DFT results

Compound; Symmetry; System; Theory; Result
Li2CaMgCl6; R3; Ag substituting for Mg, 1 in 4; PBEsol+D3(BJ); "total magnetic moment per cell 1 μ_B; largest local magnetic moment (spin contribution) 0.332 μ_B"
(001) wolframite-type GaTaO₄ surface; -; 7.4 Å film; DFT-PBEsol; electron affinity (EA) 3.91 eV
RbLiH2Cl4; I222; -; DFT-PBEsol; volume per atom 22.3 Å³ per atom
Hf₂Pt₃Pd; -; (110)-oriented slab, about 7 Å thick, with Ni for the outermost Pd; DFT-PBEsol; WF 4.56 eV
(001) Hf₄NbN₄ surface; I4/m; 9.1 Å film; DFT-PBEsol; specific surface energy 1.83 J/m²
Mg3CdO4; Cmmm; Ga substituting for Cd, 1 in 4; DFT-r2SCAN; "unit-cell edge length a 6.161 Å; b-axis length 8.691 Å; unit-cell parameter c 3.074 Å; ⟨d_NN⟩ (dopant site, 6-fold coordination) 2.087 Å; volumetric strain based on volume per atom -0.603 %"
(101̄0) Y₂Fe₃Al surface; P6₃/mmc; 13.4 Å film; DFT-r2SCAN; WF 2.93 eV
Zn8S3Se5; R3m; neutral Se vacancy (site 4 of 5), 48-atom cell, from the pure elements; DFT-r2SCAN; defect formation energy 3.81 eV